{"formula": "NiAl(110) (clean surface)", "case": "surface Ni atom (bonded to 6 Al and 3 Ni, and to C of the adsorbate; 0.2 Å below the adsorbate-free surface's top heavy atom) beside intact adsorbed CO2, coverage 1.08 per nm²", "xc": "r2SCAN+rVV10", "remark": "at best metastable, as a reacted form is lower", "Ni-Al bond length (min) [Å]": 2.38, "d_max(Ni–Al) [Å]": 2.62, "minimum bond distance r_min(Ni–Ni) [Å]": 2.76, "longest Ni-Ni bond distance [Å]": 2.80, "Ni(surface)-C(adsorbate) bond distance [Å]": 1.89}